Formula; System; Theory; Remark; Δz(AlF(OH), t = 7.7 fs) [Å]; Δz(AlF(OH), t = 15.67 fs) [Å]; Δz(AlF(OH), t = 24.06 fs) [Å]; Δz(AlF(OH), t = 32.89 fs) [Å]; Δz(AlF(OH), t = 43.39 fs) [Å]; Δz(AlF(OH), t = 55.39 fs) [Å]
OH-terminated a-Al2O3, reconstructed, then dosed with HF at 0.9 nm⁻²; recoil ejection of AlF(OH) from the surface, kick along the outward normal to the group AlF(OH) as a whole, which has 2 Al-O bonds to the surface and whose Al lies 2.05 Å below the highest atom, 1.11 nm² cell at 0 K, one trajectory after a recoil of 16.22 eV; r2SCAN molecular dynamics; a learned potential made the glass; 0.530; 1.05; 1.54; 2.02; 2.52; 3.03